Calculated properties

Rb2LiCrF6 (Fm-3m), double counting: following, kelvin: 600 | PBEsol+DMFT at 600 K | site-averaged persistent magnetic moment μ_Cr in DMFT: 2.9 Bohr magnetons